DFT results

ScLa$_2$ (I4/mmm) / PET-OMat-S (machine-learned potential) / enthalpy of formation 0.1 eV atom⁻¹
Ru$_2$CuAl (Fm$\bar{3}$m) / WC (remark: doubtful: it includes the strain energy of another functional's geometry) / enthalpy of formation -0.1 eV atom⁻¹
La$_4$Sc (R$\bar{3}$m) / DFT-HSE06 / enthalpy of formation 0.1 eV atom⁻¹
Pb$_5$ZnS$_6$ (P$\bar{3}$m1) / DFT-HSE06 / enthalpy of formation -0.5 eV atom⁻¹